When ordered SnTe₁.₅Se₀.₅ in R3̄m, No. 166 is calculated with DFT-PBEsol (remark: doubtful), the DOS within ~0.4 eV of E_F is 0.553 states/eV per atom. When CrN in I4/mmm, No. 139 (shear strain of +1.2% between the [100] and [001] directions) is calculated with DFT-PBEsol (remark: doubtful), the DOS within ~0.4 eV of E_F is 0.652 states/eV per atom. When Au₃Cu₅Sn₈ in Pm, No. 6 (+3% [001] uniaxial strain) is calculated with DFT-r2SCAN, the DOS within ~0.4 eV of E_F is 0.313 states/eV per atom. We ran DFT-PBE on Co₄NiSi₁₀ in Immm, No. 71 and found that its DOS within ~0.4 eV of E_F is 0.278 states/eV per atom. We ran DFT (LDA) on MnB₂ in P6/mmm, No. 191 (under biaxial strain of -0.8% in the (0001) plane) and found that its DOS within ~0.4 eV of E_F is 0.338 states/eV per atom and its maximum atom-resolved spin moment is 1.950 Bohr magnetons. When unstrained MnB2 (P6/mmm) is measured, the ordered moment is 2.6 μB (for Mn, 77 K). We ran rev-vdW-DF2 on CrTe₂ in Pa3̄, No. 205 and found that its DOS within ~0.4 eV of E_F is 0.595 states/eV per atom, its spin polarization ratio near the Fermi energy is -3.22 %, its maximum atom-resolved spin moment is 2.659 Bohr magnetons and its total energy relative to the octahedrally coordinated 1T polytype is 52.05 meV per atom. When Mg₄WSiO₈ in P3m1, No. 156 (fixed Mg₄GeSiO₈ cell) is calculated with DFT-PBEsol, the DOS within ~0.4 eV of E_F is 0.420 states/eV per atom. We ran DFT-PBEsol on BaSn2S3 in Cmcm and found that its DOS within ~0.4 eV of E_F is 0.324 states/eV per atom. We ran DFT-PBEsol on AuAg₉In₂ in Cmmm, No. 65 (-1.6% [100] uniaxial strain) and found that its DOS within ~0.4 eV of E_F is 0.285 states/eV per atom and its tension-positive uniaxial stress is -2.334 GPa. When Mo2SiGe3 in Pm is calculated with PW91, the DOS within ~0.4 eV of E_F is 0.147 states/eV per atom. We ran DFT (LDA) on LiAuSb in F-43m and found that its DOS within ~0.4 eV of E_F is 0.392 states/eV per atom. We ran rSCAN on MnCoSi in Pnma and found that its DOS within ~0.4 eV of E_F is 0.412 states/eV per atom, its spin polarization ratio near the Fermi energy is -34.65 % and its maximum atom-resolved spin moment is 3.105 Bohr magnetons. Experimentally, MnCoSi (Pnma) has an ordered moment of 3 μB (TiNiSi type, for Mn, approximate).